Calculated properties

- LaAuAl (P-62m), in the LaNiAl lattice: PBEsol resistivity from phonons at 300 K (in the basal plane) 53.44 μΩ cm, resistivity from phonons at 300 K (along c) 22.68 μΩ cm, electron-phonon coupling constant λ 0.152, electrons' mean free path at 300 K 12.32 nm
- V3Re5 (P4/mmm): r²SCAN resistivity from phonons at 300 K (in the basal plane) 15.95 μΩ cm, resistivity from phonons at 300 K (along c) 23.59 μΩ cm, electron-phonon coupling constant λ 0.623, electrons' mean free path at 300 K 4.900 nm
- LiAgCu (P3m1), on the lattice of PdAgCu: r²SCAN resistivity from phonons at 300 K (in the basal plane) 6.734 μΩ cm, resistivity from phonons at 300 K (along c) 17.40 μΩ cm, electron-phonon coupling constant λ 0.437, electrons' mean free path at 300 K 10.91 nm
- Ti3C2Ge (P63/mmc), +0.8% biaxial strain in the (0001) plane: PBEsol resistivity from phonons at 300 K (in the basal plane) 14.07 μΩ cm, resistivity from phonons at 300 K (along c) 19.35 μΩ cm, electron-phonon coupling constant λ 0.240, electrons' mean free path at 300 K 10.91 nm; vs observed: unstrained Ti3C2Ge (MAX phase, P63/mmc): resistivity = 28 μΩ cm (300 K, residual resistivity ratio 5.6); unstrained Ti3C2Ge (P63/mmc): resistivity = 28.6 μΩ cm (ceramic)
- Ta2TiMo3 (P4/mmm): r²SCAN resistivity from phonons at 300 K (in the basal plane) 13.82 μΩ cm, resistivity from phonons at 300 K (along c) 16.05 μΩ cm, electron-phonon coupling constant λ 0.763, electrons' mean free path at 300 K 4.646 nm
- ScCuSn (P63mc), in the ScPtSn lattice: r²SCAN (remark: doubtful) resistivity from phonons at 300 K (in the basal plane) 18.71 μΩ cm, resistivity from phonons at 300 K (along c) 52.92 μΩ cm, electron-phonon coupling constant λ 0.070, electrons' mean free path at 300 K 27.94 nm
- Ti2Re (P-3m1): PBEsol resistivity from phonons at 300 K (in the basal plane) 29.99 μΩ cm, resistivity from phonons at 300 K (along c) 14.59 μΩ cm, electron-phonon coupling constant λ 0.411, electrons' mean free path at 300 K 5.390 nm
- ScCu2Si2 (I4/mmm): r²SCAN resistivity from phonons at 300 K (in the basal plane) 9.405 μΩ cm, resistivity from phonons at 300 K (along c) 10.65 μΩ cm, electron-phonon coupling constant λ 0.172, electrons' mean free path at 300 K 19.61 nm
- Ag2Cu (P63/mmc): r²SCAN resistivity from phonons at 300 K (in the basal plane) 3.527 μΩ cm, resistivity from phonons at 300 K (along c) 3.606 μΩ cm, electron-phonon coupling constant λ 0.251, electrons' mean free path at 300 K 24.26 nm
- MoVB4 (P6/mmm): r²SCAN resistivity from phonons at 300 K (in the basal plane) 28.70 μΩ cm, resistivity from phonons at 300 K (along c) 23.89 μΩ cm, electron-phonon coupling constant λ 1.167, electrons' mean free path at 300 K 2.825 nm
- TiTa3 (P4/nmm), in the TiV3 lattice: PBEsol (remark: doubtful) resistivity from phonons at 300 K (in the basal plane) 33.50 μΩ cm, resistivity from phonons at 300 K (along c) 50.45 μΩ cm, electron-phonon coupling constant λ 2.218, electrons' mean free path at 300 K 1.371 nm
- ScZn3 (P63/mmc), in the TiZn3 lattice: PBEsol resistivity from phonons at 300 K (in the basal plane) 17.32 μΩ cm, resistivity from phonons at 300 K (along c) 16.99 μΩ cm, electron-phonon coupling constant λ 0.322, electrons' mean free path at 300 K 7.556 nm